DFT results

With rev-vdW-DF2, we obtain for an ordered monolayer of the sulfonic acid C6H6O3S (R-SO3H → RSO3* + H*, R = phenyl, H* on a surface anion) on pristine α-Al2O3(0001) (Γ = 5.11 molecules nm⁻², 2/cell) (remark: not checked against measurements; includes a rearrangement of the surface) a monolayer formation energy per molecule from the uncoated substrate and the vapor (negative values favorable) of -2.69 eV and a ΔE_rxn per unit area (vs uncoated surface + gas, negative if exothermic) of -13.7 eV/nm². With ωB97M-V//ωB97X-D3(BJ), we obtain for bond cleavage in gaseous YI2(OH)⁻ yielding YI(OH)⁻ and a neutral I atom (remark: not checked against measurements) an energy change on dissociation at 0 K of 3.89 eV. Calculations on a free-standing (101) film of 8 cation layers cut from polar orthorhombic (Pca21) HfO2 (polar axis c, with 1 × (O replaced by 2 F) on each face per 36 Å² cell) with r²SCAN+rVV10 (remark: not checked against measurements; it may have no barrier to the lower form; only metastable) yield an effective coordination number (ECoN) of cation layer 1 from the positive polar face of 5.7, an effective coordination number (ECoN) of cation layer 2 from the positive polar face of 6.4, an effective coordination number (ECoN) of cation layer 3 from the positive polar face of 6.7, an effective coordination number (ECoN) of cation layer 4 from the positive polar face of 6.5, an effective coordination number (ECoN) of cation layer 5 from the positive polar face of 6.4 and an effective coordination number (ECoN) of cation layer 6 from the positive polar face of 6.5. Calculations on aqueous [MoO2(C3H4O3)(OH)(H2O)]⁻ (octahedral, singlet, ligand bound by 1 alcohol O and 1 carboxyl O; ligand, in any protonation state: L-lactate) with B3LYP-D4/C-PCM with 12 explicit outer waters yield a mean bond length from Mo to the ligand's alcohol O of 1.929 Å, an average Mo–O(carboxyl) bond length of 2.150 angstrom, an average Mo=O bond length of 1.731 angstrom, a ⟨r(Mo–OOH)⟩ of 1.907 angstrom, a mean bond length ⟨Mo–Ow⟩ of 2.515 angstrom and a number of hydrogen bonds donated to outer-sphere water molecules of 3. With RPBE//rev-vdW-DF2, we obtain for the reaction cyclo[C(C(CH)(CH3))CHCHC(CH3)(O)CHCH]* + O* → cyclo[C(C(CH)(CH3))CCHC(CH3)(O)CHCH]* + OH* on Ru(10-11) (remark: not checked against measurements) a ΔE_rxn (species adsorbed separately) of 0.04 eV. Calculations on Ag segregated at the fcc Rh Σ5 (210)[001] symmetric tilt GB (substitutional solute on the Rh site, 1.24 atoms nm⁻²) with r2SCAN yield a shortest Ag-Rh contact of 2.83 angstrom, a Bader partial charge on the Ag solute of 0.07 e and a segregation-induced normal expansion of the grain boundary, relative to the undecorated boundary of 0.03 angstrom. With PBE0-D3(BJ)//ωB97X-D3(BJ), we obtain for the gas-phase abstraction Ru(cymene)(chd) + OH → Ru(cyclo[C(CH(CH3)2)CHCHC(CH2)CHCH])(chd) + H2O (chd: 1,3-cyclohexadiene, cymene: p-cymene) (remark: the same calculation in ωB97M-V missed its lab check on activation energies) a H(TS) − H(separated reactants) at 298 K on the doublet (S = 1/2) surface of -63.6 kJ/mol. With r²SCAN+rVV10, we obtain for the band of the C-H stretch of CH2 bonded to C and N (the 3rd highest in wavenumber of 3 such; one mode per cell) at the reacting site after the step Hf(NEtMe)4 → Hf(NEtMe)3* + NEtMe* on clean β-Si3N4(0001) surface (lateral cell size 1.5 nm²) (remark: the product may have lower forms) an average interatomic distance in the bonds that stretch of 1.109 angstrom and a bond-projected interatomic force constant in Cartesian coordinates of 24.9 eV/Å².